Simulation summary

ReNb₈ (I4/mmm, tetragonal) (P = 4 GPa) was studied in r²SCAN, where its lattice parameter along the a axis equals 9.792 Å, its lattice parameter c equals 3.228 Å, its crystal density equals 9.971 g/cm3, its ⟨dNN⟩ equals 2.787 Å, its shortest Nb–X distance (X in the first shell) equals 2.767 Å and its longest Nb–neighbour distance in the first coordination sphere equals 3.307 Å.